DFT results

| compound | space group | system | theory | result |
|---|---|---|---|---|
| Au2Al2SSe3 | C2 | - | rVV10+U | computed direct band gap 1.771 eV |
| MoSeTe | R3m | - | rev-vdW-DF2 | compression modulus 44 GPa |
| orthorhombic HfSH2 | #31 | - | r²SCAN | volume per atom 11.0 Å³/atom |
| orthorhombic ordered In0.8Al0.2P0.8As0.2 | #44 | +3% equibiaxial strain in (010), other strain components zero | r²SCANh | computed direct band gap 1.290 eV; energy relative to the unstrained structure 22.79 meV per atom; average in-plane stress (tensile positive) 4.577 GPa |
| monoclinic CaSnC4N4S4 | #5 | - | DSH | computed direct band gap 4.696 eV |
| orthorhombic ordered Mg0.5Zn0.5O | #59 | at 12 GPa | r²SCAN | isotropic average of the lattice thermal conductivity tensor at 300 K 21.74 W m-1 K-1; κ_l,avg (300 K, no isotope scattering) 22.31 W m-1 K-1 |
| tetragonal RhPt4Al5 | #123 | - | vdW-DF3-opt2 | computed energy band gap 0.00 eV |
| LaMgNi2Ga2 | P-3m1 | - | HSE | volume per atom 18.1 Å³/atom |
| monoclinic SrPbLaTaO6 | #8 | - | HSE | computed energy band gap 4.32 eV |
| ScAl2N3 | Cmc21 | - | r²SCAN | minimum optical phonon frequency ω_min at the Γ point (imaginary modes negative) 115.7 cm⁻¹; isotropic average of the lattice thermal conductivity tensor at 300 K 64.05 W m-1 K-1; κ_l,avg (300 K, no isotope scattering) 64.08 W m-1 K-1 |
| orthorhombic SrO2 | #71 | at 5 GPa | HSE06+BSE | binding energy E_bind of the lowest momentum-direct exciton 1.922 eV |
| monoclinic CuSiS3 | #12 | - | r²SCAN+rVV10 | ΔH_f -0.58 eV atom⁻¹ |